Computed values

1. ordered Sn0.5Ge0.5S0.5Se0.5 (Pmmn): PBEsol (remark: without LO-TO splitting) maximum zone-center phonon frequency (no LO-TO splitting) 181 cm⁻¹
2. Sc4PtNi2Ga (R-3m): PBEsol (remark: without LO-TO splitting) maximum zone-center phonon frequency (no LO-TO splitting) 257 cm⁻¹